Computed values

Task: estimate the r²SCAN result for an O atom (bonded to 2 In and 2 Zn; 3.42 Å from the defect) at an O vacancy holding two H (charge 0; as two H on metals; the missing O was bonded to 3 In and 1 Ga; nearest metals Ga at 1.9 Å, In at 2.3 Å, In at 2.4 Å, In at 2.8 Å and In at 3.6 Å) in underdense amorphous InGaZnO4 of density 5.53 g/cm³ (remark: not checked against measurements; a learned potential made the glass; includes a lasting rearrangement of the glass; with the core hole its sign may differ).
Answer: initial-state O 1s binding-energy shift (relative to its element's mean in the defect-free film) -0.16 eV and initial-state O 1s binding-energy shift (relative to the same atom without the defect) 0.19 eV